{"compound": "Ba3PoSe2", "space_group": "P-3m1", "method": "optB88-vdW", "remark": "doubtful: it includes the strain energy of another functional's geometry", "heat of formation [eV per atom]": -2.02}
{"compound": "Ga4LaSc2", "space_group": "Immm", "method": "r²SCAN", "heat of formation [eV per atom]": -0.71}
{"compound": "FeNbO6Sr2", "space_group": "P2_1/c", "method": "r²SCAN", "remark": "not the ground state", "heat of formation [eV per atom]": -2.87}
{"compound": "AlO3Y", "space_group": "Pnma", "experiment": "formation enthalpy = -1813.4 kJ/mol (perovskite, 298 K)", "method": "MACE-MPA-0 (machine-learned potential)", "heat of formation [eV per atom]": -3.46}
{"compound": "Co2FeNi", "space_group": "P4mm", "method": "BEEF-vdW", "remark": "doubtful: it includes the strain energy of another functional's geometry", "heat of formation [eV per atom]": 0.01}
{"compound": "MnPt3Sb8", "space_group": "R-3", "method": "GGA-PBEsol", "remark": "not the ground state", "heat of formation [eV per atom]": -0.34}
{"compound": "BaLa2O6Sn", "space_group": "P2_1/c", "method": "SevenNet-0 (machine-learned potential)", "heat of formation [eV per atom]": -2.77}
{"compound": "CdSn5Te6", "space_group": "C2/m", "method": "SCAN", "remark": "doubtful: it includes the strain energy of another functional's geometry", "heat of formation [eV per atom]": -0.22}
{"compound": "Se3TaTl", "space_group": "Pnma", "method": "PET-OMAD-S (machine-learned potential)", "heat of formation [eV per atom]": -0.61}
{"compound": "Ni4Rh3", "space_group": "I4/mmm", "method": "r2SCAN+rVV10", "remark": "doubtful: it includes the strain energy of another functional's geometry", "heat of formation [eV per atom]": 0.04}
{"compound": "AgCl3Co", "space_group": "Cmc2_1", "system": "ultrathin sheet, number of layers: 1", "method": "rVV10", "remark": "not the ground state", "heat of formation [eV per atom]": -0.65}
{"compound": "Ag2CaGa", "space_group": "R-3m", "method": "MACE-MPA-0 (machine-learned potential)", "heat of formation [eV per atom]": -0.26}
{"compound": "Au3Hf2", "space_group": "I4/mmm", "method": "PET-OMat-S (machine-learned potential)", "heat of formation [eV per atom]": -0.53}
{"compound": "ordered Zn0.8Hg0.2Se0.2Te0.8", "space_group": "P1", "method": "vdW-DF-cx", "remark": "doubtful: it includes the strain energy of another functional's geometry", "heat of formation [eV per atom]": -0.30}
{"compound": "L21 MgNi2Sb", "method": "rVV10", "remark": "doubtful: it includes the strain energy of another functional's geometry", "heat of formation [eV per atom]": -0.16}
{"compound": "Nb4AuAlC2", "space_group": "P-6m2", "method": "BEEF-vdW", "remark": "doubtful: it includes the strain energy of another functional's geometry", "heat of formation [eV per atom]": -0.49}